Simulation summary

PBEsol gives a neutral Ti vacancy in cadmium titanium oxide (#74) (calculated in a cell of 40 atoms) (remark: doubtful: the moment doesn't fit the electron count, so bands are partly filled on this k-mesh) a net spin moment of the cell of 3.837 μB and a largest spin moment on one atom of 0.359 μB.